DFT results

Q: What does r2SCAN with HSE06 band edges give for As substituting for F (As<sub>F</sub>) in trigonal YOF?
A: The highest thermodynamically stable charge state is 6 e.

Q: What does r²SCAN give for N substituting for O complexed with Ti substituting for Hf (N<sub>O</sub>–Ti<sub>Hf</sub>) in monoclinic HfO<sub>2</sub> (q = -1, 4-fold coordinated O site, host O–Hf bond lengths 2.14–2.25 Å) (remark: such values missed their lab check)?
A: The ΔE<sub>B</sub>(O 1s) w.r.t. perfect bulk (initial-state approx., 1 atom, 2.2 Å from defect center) is -0.09 eV, the initial-state O 1s ΔBE referenced to the defect-free host (1 atom, distance to defect center 2.3 Å, algebraic minimum over 2 nonequivalent sites at that distance) is -0.44 eV, the initial-state O 1s core-level binding energy shift relative to the pristine crystal for an atom 2.3 Å from the defect center (higher value of 2 inequivalent site types at that distance) is -0.31 eV, the ΔE<sub>B</sub>(O 1s) w.r.t. perfect bulk (initial-state approx., 1 atom, 2.6 Å from defect center) is -0.08 eV, the ΔE<sub>B</sub>(O 1s) w.r.t. perfect bulk (initial-state approx., 1 atom, 2.7 Å from defect center) is -0.31 eV and the ΔE<sub>B</sub>(O 1s) w.r.t. perfect bulk (initial-state approx., 1 atom, 3.1 Å from defect center) is -0.34 eV.